Simulation summary

| Crystal | Theory | Result |
|---|---|---|
| orthorhombic La3TaO7(110) grown on trigonal La2O3(0001) | r2SCAN+rVV10 | work of interfacial separation 1.24 J/m^2; smallest cross-interface atomic separation 2.24 Å; interfacial dipole shift -1.20 eV |
| orthorhombic LaYO3(100) grown on cubic GaAs(100) | r2SCAN+rVV10 | work of interfacial separation 1.05 J/m^2; smallest cross-interface atomic separation 1.88 Å; interfacial dipole shift -1.53 eV |
| hexagonal AlN(10-10) grown on monoclinic MgWO4(010) | r2SCAN+rVV10 | work of interfacial separation 1.95 J/m^2; smallest cross-interface atomic separation 1.89 Å; interfacial dipole shift 1.26 eV |
| cubic AlP(100) grown on cubic FeS2(100) | r2SCAN+rVV10 | work of interfacial separation 1.54 J/m^2; smallest cross-interface atomic separation 2.44 Å; interfacial dipole shift 0.246 eV |
| tetragonal Sr3SiO5(110) grown on trirutile MgTa2O6(101) | r2SCAN+rVV10 | work of interfacial separation 1.19 J/m^2; smallest cross-interface atomic separation 1.86 Å; interfacial dipole shift -2.42 eV |
| Pm-3m ScAl3(100) on Im-3m W(100) | r2SCAN+rVV10 | work of interfacial separation 4.52 J/m^2; smallest cross-interface atomic separation 2.49 Å; interfacial contact potential -0.125 eV |
| P21/m HfS3(001) on P-4m2 AlInAs2(100) [zincblende (110)] | r2SCAN+rVV10 | work of interfacial separation 0.243 J/m^2; smallest cross-interface atomic separation 3.32 Å; interfacial dipole shift -0.146 eV |
| R-3m Bi2Te2Se(0001) on R-3c Al2O3(0001) | r2SCAN+rVV10 | work of interfacial separation 0.412 J/m^2; smallest cross-interface atomic separation 3.01 Å; interfacial dipole shift -0.612 eV |
| I4/mmm HfH2(101) on Fm-3m Cu(100), fit 4 | r2SCAN+rVV10 | work of interfacial separation 2.67 J/m^2; smallest cross-interface atomic separation 1.75 Å; interfacial contact potential -0.945 eV |
| cubic Ba3SnO(100) grown on WC-type MoP(0001), coincidence cell 3 | r2SCAN+rVV10 | work of interfacial separation 2.50 J/m^2; smallest cross-interface atomic separation 3.06 Å; interfacial contact potential -3.16 eV |
| monoclinic TiS3(001) grown on cubic Sc2O3(110) | r2SCAN+rVV10 | work of interfacial separation 0.533 J/m^2; smallest cross-interface atomic separation 2.80 Å; interfacial dipole shift -0.121 eV |
| I41/a CaMoO4(001) on Pbca HfO2(010) | r2SCAN+rVV10 | work of interfacial separation 2.02 J/m^2; smallest cross-interface atomic separation 2.16 Å; interfacial dipole shift -0.720 eV |
| cubic RbHgF3(110) grown on cubic Si(110) | r2SCAN+rVV10 | work of interfacial separation 2.73 J/m^2; smallest cross-interface atomic separation 1.64 Å; interfacial dipole shift 0.181 eV |
| cation-ordered rock-salt Li3NbO4(110) grown on 2H-AgAlO2(10-10) | r2SCAN+rVV10 | work of interfacial separation 0.514 J/m^2; smallest cross-interface atomic separation 1.86 Å; interfacial dipole shift -0.573 eV |
| β-PbF2(111) grown on cubic SrF2(111) | r2SCAN+rVV10 | work of interfacial separation 0.913 J/m^2; smallest cross-interface atomic separation 2.50 Å; interfacial dipole shift 0.718 eV |
| cubic TmAu(111) grown on body-centered tetragonal In(101) | r2SCAN+rVV10 | work of interfacial separation 2.10 J/m^2; smallest cross-interface atomic separation 2.97 Å; interfacial contact potential -1.26 eV |
| hexagonal Ti2AlC(0001) grown on cubic SrMg(111) | r2SCAN+rVV10 | work of interfacial separation 2.31 J/m^2; smallest cross-interface atomic separation 2.96 Å; interfacial contact potential 1.76 eV |
| monoclinic MgWO4(110) grown on cubic BaSnO3(110) | r2SCAN+rVV10 | work of interfacial separation 1.59 J/m^2; smallest cross-interface atomic separation 1.85 Å; interfacial dipole shift 1.40 eV |
| R-3m Ba2PCl(0001) on Pnma BiF3(101) | r2SCAN+rVV10 | work of interfacial separation 0.586 J/m^2; smallest cross-interface atomic separation 2.58 Å; interfacial dipole shift 0.163 eV |
| P63/mmc LaSeF(0001) on F-43m AlAs(111)A, fit 3 | r2SCAN+rVV10 | work of interfacial separation 1.26 J/m^2; smallest cross-interface atomic separation 2.33 Å; interfacial dipole shift 0.737 eV |
| tetragonal CdZnTe2(100) [zincblende (110)] grown on orthorhombic LaYO3(001) | r2SCAN+rVV10 | work of interfacial separation 1.17 J/m^2; smallest cross-interface atomic separation 1.94 Å |
| tetragonal TiAl(101) grown on fcc Cu(111), coincidence cell 3 | r2SCAN+rVV10 | work of interfacial separation 3.45 J/m^2; smallest cross-interface atomic separation 2.40 Å; interfacial contact potential -0.600 eV |
| cubic Si(110) grown on Th3P4-type Th3Sb4(110) | r2SCAN+rVV10 | work of interfacial separation 1.71 J/m^2; smallest cross-interface atomic separation 2.52 Å; interfacial dipole shift 0.671 eV |
| hexagonal NbN(10-10) grown on hcp Er(10-10) | r2SCAN+rVV10 | work of interfacial separation 3.44 J/m^2; smallest cross-interface atomic separation 2.14 Å; interfacial contact potential 1.99 eV |